First-principles data

interstitial H near the Al$_{2}$O$_{3}$/In-terminated InP(001) interface (4.4 Å into the amorphous Al2O3 from interface 1, the upper cation-terminated (001) face of InP against Al2O3, bonded to 1 O at charge +1, bonded to 2 Al at charge -1, Fermi level at the VBM of InP, against H2 molecules) was studied in HSE06 (remark: one site in one model; its depth differs with its charge; not checked against measurements), where its defect formation energy in charge state +1 equals -2.11 eV.
The reaction SiCl4(g) → SiCl3* + Cl* (dissociative adsorption) at neighbouring atoms of two dimers in one row (bare Si and bare Si) on otherwise H-covered Si(001)-2×1 (2.36 nm² cell) was studied in r2SCAN+rVV10 (remark: this method missed its lab check on barriers), where its forward reaction barrier from the adsorbed state equals 0.46 eV, its E$_{TS}$ relative to separated reactants equals 0.09 eV, its ΔE‡_rev equals 2.71 eV and its maximum uphill energy along the reaction pathway, from any state to any later one equals 0.46 eV.
a free-standing (001) slab of polar orthorhombic (Pca21) Hf$_{0.5}$Zr$_{0.5}$O$_{2}$ with 6 cation layers (polar axis c, Hf and Zr in alternate planes, 1×2 cell, with 2 × (OH⁻ added on the positive face and H⁺ added on the negative face), doped with 1 Ti for Hf per 53 Å² cell, dopants in the outermost cation layer at the polarization's negative face) was studied in r2SCAN+rVV10 (remark: not checked against measurements), where its average bond-vector distortion on doping, cation layer 1 counted from the P⁺ face equals 0.00 Å, its average bond-vector distortion on doping, cation layer 2 counted from the P⁺ face equals 0.01 Å, its average bond-vector distortion on doping, cation layer 3 counted from the P⁺ face equals 0.02 Å, its average bond-vector distortion on doping, cation layer 4 counted from the P⁺ face equals 0.04 Å, its average bond-vector distortion on doping, cation layer 5 counted from the P⁺ face equals 0.15 Å and its average bond-vector distortion on doping, cation layer 6 counted from the P⁺ face equals 0.40 Å.
The $\mathrm{Cl_{O}}$-$\mathrm{Zn_{Ga}}$ associate in beta-Ga$_{2}$O$_{3}$ (charge +1, spin 1/2, on the Ga site with 4 O at a mean 1.84 Å and the O site with 3 Ga at a mean 1.91 Å, about C1 symmetry, nucleus: O with 3 Ga at 1.88 to 2.08 Å, 2.34 Å from the atom with the most spin) was studied in r2SCAN on HSE06 geometries, where its C$_{Q}$(¹⁷O) equals -0.99 MHz and its Voronoi atomic spin population ρ equals 0.321 electrons.
Within r2SCAN with half a core hole, an O atom (neighbours Ga at 1.91 Å (which has 4 O), Ga at 1.97 Å (5 O), In at 2.23 Å (5 O), In at 2.26 Å (5 O); 2.9 Å from the defect) at an O vacancy (charge +2; the missing O was bonded to 2 In and 1 Ga; nearest metals Ga at 1.8 Å, In at 2.5 Å, In at 2.6 Å, In at 2.9 Å and In at 3.4 Å) in In-Ga-O in the amorphous phase (In:Ga at. ratio 2:1) (broadening width 1 eV, energies corrected to reproduce the experimental peak in ZnO) (remark: not checked against measurements; a learned potential made the glass; includes a lasting rearrangement of the glass) is found to have an O K-edge absorption intensity at the top of peak 1 of 4 (as a cross section) of 1.42 Mb, an O K-edge absorption cross section at the 2nd of 4 peaks of 0.78 Mb, a maximum cross-section of the 3rd of 4 peaks in the O K-edge absorption spectrum of 0.75 Mb and an absolute height of the 4th of 4 oxygen K-edge XAS peaks of 0.55 Mb.
The reaction Mg(SMe2)* + 2 Cl* → Mg vacancy + MgCl2(SMe2)(g) at a top Mg atom (originally bonded to 5 Cl) on MgCl$_{2}$(10$\bar{1}$4) surface (in-plane supercell area: 1.56 nm2) was studied in RPBE//r2SCAN+rVV10 (remark: not checked against measurements), where its energy change on desorption of the etch product equals 1.57 eV.
a shorted capacitor of polar (Pca21) Hf0.5Zr0.5O2 (001) on Ti-ended TiN(111) and under Nb-ended NbN(111) (8 cation planes thick, ordered alloy, rock-salt TiN and rock-salt NbN strained to fit the film, abrupt single-domain model, polarization counted from cubic fluorite, polarized toward the top interface, at the interface that the polarization points toward) was studied in r2SCAN+rVV10 (remark: not checked against measurements; an electrode reconstructed; the film reconstructed here), where its interfacial separation (outermost film cations to first electrode plane) equals 2.65 Å, its intralayer buckling of the electrode's 1st layer equals 0.35 Å, its areal Bader charge density of the nearer half of the electrode equals 2.63 e/nm², its ⟨q$_{Bader}$⟩ of the film's outermost O atoms equals -1.34 e and its greatest out-of-plane protrusion of the film's O atoms past its interfacial cation layer equals 1.39 Å.
the product complex of the gas-phase ligand exchange Hf(N(CH3)2)4 + SiH2Cl2 → Hf(N(CH3)2)3Cl + SiH2ClN(CH3)2 (in the singlet electronic state) was studied in ωB97M-V//ωB97X-D3(BJ) (remark: not checked against measurements), where its enthalpy relative to the separated reactants at 298 K equals -144.6 kJ mol⁻¹.
the CH$_{3}$CH$_{2}$OH* → CH$_{3}$CHOH* + H* step on the (0001) facet of Ru precovered with 1.3 DMPD per nm² (1.59 nm² cell, dmpd: 2,4-dimethylpentadienyl) was studied in harmonic transition-state theory on r2SCAN+rVV10//rev-vdW-DF2 (remark: the same calculation in rev-vdW-DF2 missed its lab check on clean surfaces' barriers), where its log10(k$_{1}$/s⁻¹), forward step, T = 200 °C equals 6.5, its log10(k$_{1}$/s⁻¹), forward step, T = 300 °C equals 7.5, its log10(k$_{1}$/s⁻¹), forward step, T = 400 °C equals 8.3 and its base-10 logarithm of the per-site reverse rate constant in s⁻¹ at 300 °C and unit coverages equals 4.7.
Within PBEsol, the band of the Ge-Cl stretch of Cl bonded to Ge (8 modes per cell) on chlorine-terminated germanium (100)-(2×1) with one chlorine atom at each end of every dimer (slab model with a cell area of 1.3 nm²) is found to have an intensity-weighted average harmonic wavenumber of 407 cm-1.
Within r2SCAN, an O atom (bonded to 1 Ga and 2 Zn; 3.50 Å from the defect) at an O vacancy with one H 2.2 Å away (charge -1; as H on metal; the missing O was bonded to 1 Ga and 3 Zn; the metals nearest to the vacant site are Zn at 1.5 Å, Zn at 1.9 Å, Zn at 2.1 Å, Ga at 2.3 Å and Ga at 3.4 Å) in Ga-Zn-O in the amorphous phase (Ga:Zn at. ratio 1:1) (remark: not checked against measurements; a learned potential made the glass; the structure isn't a minimum in HSE06; metals trap two of the electrons; without the cell's charged background, about 0.2 eV higher per unit of positive charge; with the core hole its sign may differ) is found to have an initial-state O 1s core-level shift (CLS) from the mean O binding energy in the defect-free film of -0.11 eV and an O 1s binding energy shift in the initial-state approximation, relative to the same atom without the defect of 0.29 eV.
orthorhombic ZrO$_{2}$ (space group Pca2$_{1}$) (polar orthorhombic, axes b < c < a, shear on the (110) plane along [001], other stress components relaxed) was studied in r2SCAN, where its strain energy at 1.4% shear strain equals 0.6 meV atom⁻¹, its strain energy at 3.5% shear strain equals 3.7 meV atom⁻¹, its strain energy at 5.2% shear strain equals 8.2 meV atom⁻¹, its strain energy at 6.1% shear strain equals 11.0 meV atom⁻¹, its strain energy at 7% shear strain equals 14.1 meV atom⁻¹ and its strain energy at 7.9% shear strain equals 17.6 meV atom⁻¹.
Within G0W0@ωB97X-D3(BJ)//ωB97X-D3(BJ), gaseous AsClBr (name: bromochloroarsenic) (remark: not checked against measurements) is found to have a vertical ionization energy from occupied level 7 (counted from the HOMO, degenerate levels as one) of 13.1 eV, a vertical ionization energy from occupied level 8 (counted from the HOMO, degenerate levels as one) of 13.9 eV, a vertical ionization energy from occupied level 9 (counted from the HOMO, degenerate levels as one) of 18.7 eV, a vertical ionization energy from occupied level 10 (counted from the HOMO, degenerate levels as one) of 19.6 eV, a vertical ionization energy from occupied level 11 (counted from the HOMO, degenerate levels as one) of 24.6 eV and a vertical ionization energy from occupied level 12 (counted from the HOMO, degenerate levels as one) of 25.9 eV.
An ordered monolayer of the thiol C6HF5S (R-SH → RS* + ½ H2, R = pentafluorophenyl) on Ni(111) (clean surface) (3.85 × 10¹⁴ molecules/cm², 2 per cell) was studied in r2SCAN+rVV10 on rev-vdW-DF2 geometries (remark: not checked against measurements), where its ΔE$_{rxn}$ per molecule (vs uncoated surface + gas, negative if favourable) equals -2.18 eV and its bare-surface work function Φ$_{0}$ equals 5.01 eV.
Within G0W0@ωB97X-D3(BJ)//ωB97X-D3(BJ), gaseous HfH3 (name: hafnium trihydride) (remark: not checked against measurements) is found to have a vertical ionization energy from occupied level 1 (counted from the HOMO, degenerate levels as one) of 7.6 eV, a vertical ionization energy from occupied level 2 (counted from the HOMO, degenerate levels as one) of 10.6 eV and a vertical ionization energy from occupied level 3 (counted from the HOMO, degenerate levels as one) of 12.2 eV.
Within r2SCAN, an O atom (neighbours Ga at 1.92 Å (which has 5 O), Ga at 2.05 Å (4 O), In at 2.19 Å (6 O), In at 2.21 Å (4 O); 2.43 Å from the defect) at an O vacancy holding one H (charge +1; as H on metal; the missing O was bonded to 1 In and 2 Ga; nearest metals Ga at 1.6 Å, In at 2.1 Å, Ga at 2.1 Å, In at 3.5 Å and Ga at 3.7 Å) in In-Ga-O in the amorphous phase (In:Ga at. ratio 1:1) (remark: such values missed their lab check; a learned potential made the glass) is found to have a nuclear quadrupole coupling constant C_Q of ¹⁷O of 1.04 MHz and an EFG tensor asymmetry of 0.44.
Within LDA on r2SCAN+rVV10 geometries, a free-standing HfO$_{2}$ slab (parent phase: monoclinic P21/c, orientation: (111), cation layers: 6) (yttrium doping in the outermost cation plane, 2 Y in place of Hf plus 1 O vacancy per 49 Å², bare surfaces) (remark: the same calculation in r2SCAN+rVV10 missed its lab check) is found to have an E$_{seg}$(Y) relative to the slab's central layers (negative means segregation is preferred) of -0.969 eV per Y.
silicon-doped 2H-MoS$_{2}$ (P63/mmc) at a doping level of 7.7×10²⁰ atoms/cm³ (2.08% S-site substitution) (layered bulk, periodic dopants (q = 0), undoped r2SCAN+rVV10 cell, w/o SOC) was studied in TASK on r2SCAN+rVV10 geometries (remark: not checked against measurements), where its dopant-induced CB edge shift (host-core reference) equals 0.004 eV, its retained spectral weight at the conduction band minimum (CBM) equals 94 % and its Si-projected weight of the conduction-band edge equals 0.1 %.
Within transition-state theory on RPBE with PBEsol's prefactor, a single Ti adatom at a type-A step edge (square microfacet) of Pd(111) (remark: the same calculation in r2SCAN+rVV10 missed its lab check on barriers; the adatom is metastable, as it's lower once it enters or rearranges the surface; the program warned about an electronic state; the slab's magnetism may be an artefact; the prefactor is assumed, and may be tenfold off) is found to have a k$_{ex}$,down per path (T = 25 °C) of 1.7e+09 s⁻¹, a k$_{ex}$,down per path (T = 100 °C) of 8e+09 s⁻¹, a k$_{ex}$,down per path (T = 250 °C) of 4.8e+10 s⁻¹ and a k$_{ex}$,down per path (T = 400 °C) of 1.3e+11 s⁻¹.
polar orthorhombic (Pca21) ZrO$_{2}$ with Ba on 3.12% of the cation sites and W on 3.12% of the cation sites (stress-free cell, one SQS of composition Zr$_{30}$BaWO$_{64}$, uniform +P to -P reversal, polar ↔ spacer layers) was studied in r2SCAN+rVV10 (remark: not checked against measurements), where its switching barrier E$_{b}$ equals 30.7 meV per formula unit, its relative energy of the reversed state (initial state = 0, dopants not redistributed) equals 0.3 meV per formula unit and its spontaneous polarisation along c, taken as half the switched charge equals 52.3 μC/cm².
One B atom captured by the N monovacancy in tetragonal Ti$_{2}$CN (space group I4$_{1}$/amd) (B with 6 NN Ti, one host atom moved: C_C → C_N) was studied in r2SCAN, where its minimum B-Ti distance equals 2.16 Å and its B offset from the closest perfect-lattice C position (a vacancy) equals 0.00 Å.
The $\mathrm{C_{Si}}$-$\mathrm{Cl_{C}}$ associate in 4H-SiC (4H polytype, charge 0, spin 1/2, on the hexagonal site of C and the quasi-cubic site of Si, about Cs symmetry, nucleus: Cl with 3 Si at 2.18 to 2.51 Å, part of the defect, 2.51 Å from the atom with the most spin) was studied in HSE06 (remark: the isotropic part lacks core polarization; in a test radical the isotropic part was over 25% off the all-electron value), where its chlorine-35 hyperfine interaction principal value closest to zero equals 32.2 MHz, its chlorine-35 hyperfine interaction principal value of second-largest magnitude equals 32.2 MHz and its largest-magnitude principal value of the ³⁵Cl hyperfine tensor equals 40.2 MHz.
Within HSE06, N-on-O substitutional defect near the amorphous Al$_{2}$O$_{3}$/amorphous InGaZn$_{4}$O$_{7}$ heterointerface (at a depth of 0.3 Å in amorphous Al$_{2}$O$_{3}$ from interface 1) (remark: one site in one model; this method missed its lab check) is found to have an E$_{t}$ − E$_{v}$ (+1/-1), a-InGaZn$_{4}$O$_{7}$ of 1.25 eV.
Within LDA, rs-AlN with 4.17 cation% Li and 4.17 cation% P (0 GPa, Al$_{44}$Li$_{2}$P$_{2}$N$_{48}$ quasirandom supercell, single configuration) (remark: not checked against measurements) is found to have a unit-cell edge length a of 4.008 Å.